First-principles data

CdZnSi2P4 (I-4, no. 82), at 600 K by DFT-r2SCAN -> lattice thermal conductivity (a) 6.9 W/(m K), lattice thermal conductivity (b) 6.9 W/(m K), lattice thermal conductivity (c) 6.6 W/(m K)
CaLaAsSe (R3m, no. 160), at 300 K by r2SCAN+rVV10 -> lattice thermal conductivity 6.8 W/(m K), isotopically pure lattice thermal conductivity 7.0 W/(m K), lattice thermal conductivity in 100 nm grains 4.6 W/(m K), lattice thermal diffusivity 4.8 mm²/s, isochoric heat capacity 1.42 MJ/(m³ K), heat capacity weighted anharmonic linewidth percent of frequency 0.73
Pt7Cu (Fm-3m), at 600 K by DFT-r2SCAN (remark: metallic, and in good metals electrons carry most of the heat; by r2SCAN, their part is 76 W/(m K) at 300 K; the lattice part leaves out scattering by electrons, so may be too high) -> lattice thermal conductivity 2.4 W/(m K), isotopically pure lattice thermal conductivity 2.4 W/(m K), lattice thermal conductivity in 100 nm grains 2.1 W/(m K), lattice thermal diffusivity 0.85 mm²/s, isochoric heat capacity 2.76 MJ/(m³ K), heat capacity weighted anharmonic linewidth percent of frequency 4.0
LaP5 (lanthanum phosphide) (P21/m, no. 11), at 600 K by DFT-r2SCAN -> lattice thermal conductivity (a) 1.4 W/(m K), lattice thermal conductivity (b) 1.8 W/(m K), lattice thermal conductivity (c) 0.89 W/(m K)
CdCl2-type CoCl2, at 600 K by r2SCAN+U+rVV10 -> lattice thermal conductivity (a) 3.8 W/(m K), lattice thermal conductivity (b) 3.8 W/(m K), lattice thermal conductivity (c) 0.64 W/(m K)
Ba2ZnSi2S7 (C2/c, no. 15), at 300 K by r2SCAN+rVV10 -> lattice thermal conductivity 2.0 W/(m K), isotopically pure lattice thermal conductivity 2.0 W/(m K), lattice thermal conductivity in 100 nm grains 1.2 W/(m K), lattice thermal diffusivity 1.4 mm²/s, isochoric heat capacity 1.45 MJ/(m³ K), heat capacity weighted anharmonic linewidth percent of frequency 2.3
MoSeS (P-3m1, no. 164), at 300 K by r2SCAN+rVV10 -> lattice thermal conductivity 45 W/(m K), isotopically pure lattice thermal conductivity 51 W/(m K), lattice thermal conductivity in 100 nm grains 19 W/(m K), lattice thermal diffusivity 24 mm²/s, isochoric heat capacity 1.88 MJ/(m³ K), heat capacity weighted anharmonic linewidth percent of frequency 0.24
PdSeO3 (P21/m, no. 11), at 300 K by r2SCAN+rVV10 -> lattice thermal conductivity 8.5 W/(m K), isotopically pure lattice thermal conductivity 8.7 W/(m K), lattice thermal conductivity in 100 nm grains 5.8 W/(m K), lattice thermal diffusivity 4.1 mm²/s, isochoric heat capacity 2.07 MJ/(m³ K), heat capacity weighted anharmonic linewidth percent of frequency 0.90